Q: What does ωB97M-V//ωB97X-D3(BJ) give for the gas-phase dissociative electron attachment e⁻ + InMe2(PH3) → InMe(PH3)⁻ + CH3 (remark: not checked against measurements)?
A: The thermochemical onset at 0 K is 1.17 eV.